{"compound": "ScMnFe2Co2", "space_group": "Imm2", "method": "GGA-PBEsol", "energy of mixing from ScMnFe4 and ScMnCo4 in the F-43m structure [meV/atom]": -7.898, "Poisson's ratio (Hill average)": 0.282, "longitudinal speed of sound in a polycrystal [km/s]": 5.780, "transverse speed of sound in a polycrystal [km/s]": 3.186, "elastic Debye temperature [K]": 454.6}